Formula; Functional; Result
cubic Co(110) on a hexagonal MoTe2(0001) substrate; r2SCAN+rVV10; "shortest distance across the interface 2.45 angstrom; interfacial dipole energy 0.249 eV"
cubic LaRh2(100) on a monoclinic AlGa3N4(010) [wurtzite (11-20)] substrate; r2SCAN+rVV10; "shortest distance across the interface 2.14 angstrom; interfacial dipole energy -0.635 eV"
R-3m Sb(0001) on P-4m2 Si3Ge(110) [diamond structure (100)]; r2SCAN+rVV10; "shortest distance across the interface 2.40 angstrom; interfacial dipole energy 0.270 eV"
Pm-3m YPt3(111) on Pnma SrZnO2(001); r2SCAN+rVV10; "shortest distance across the interface 2.19 angstrom; interfacial dipole energy 0.990 eV"
P63/mmc La(0001) on P42/nmc HfO2(101); r2SCAN+rVV10; "shortest distance across the interface 2.73 angstrom; interfacial dipole energy 0.604 eV"
tetragonal TiAl(101) on a trigonal SiO2(10-10) substrate; r2SCAN+rVV10; shortest distance across the interface 2.00 angstrom
cubic Ir(100) on a cubic InAs(100) substrate; r2SCAN+rVV10; "shortest distance across the interface 2.47 angstrom; interfacial dipole energy 0.00965 eV"
P4/nmm InBi(001) on Aea2 Si2CN4(100); r2SCAN+rVV10; "shortest distance across the interface 2.52 angstrom; interfacial dipole energy -0.655 eV"